Computed values

We ran PBE+D3(BJ) on a sheet of HfZr2SnS8 [Cm] (2 layers) and found that its CBM depth below vacuum is 5.62 eV.

When a sheet of AuAlSe2 [Pmn21] (2 layers) is calculated with PBE+D3, the valence band maximum below the vacuum level is 4.81 eV.

When Ta2TeSe2S [P3m1] is calculated with PBE+D3(BJ), the computed bandgap energy is 0.00 eV.

When a sheet of Hf3SSe5 [R3] (1 layer) is calculated with DFT (LDA), the electron effective mass m* is 0.34 m0.

We ran DFT-PBEsol on CrB-type MoB and found that its electronic density of states near the Fermi level (within about 0.2 eV) is 0.446 states/eV per atom and its mean magnitude of the group velocity on the Fermi surface is 5.859 10⁵ m/s.

We ran DFT (LDA) on a sheet of Ge4STe3 (remark: doubtful) and found that its valence band maximum below the vacuum level is 4.25 eV.

We ran r2SCAN+rVV10 on LaRhGe3 [I4mm] and found that its electronic density of states near the Fermi level (within about 0.2 eV) is 0.297 states/eV per atom.

We ran DFT-r2SCAN on the (010) facet of Al3InN4 [Cm] (6.4 Å film) and found that its mean distance to the closest neighbouring atom is 1.856 Å, its slab thickness between the outermost nuclei is 5.095 Å and its shortest interatomic distance d_min is 1.789 Å.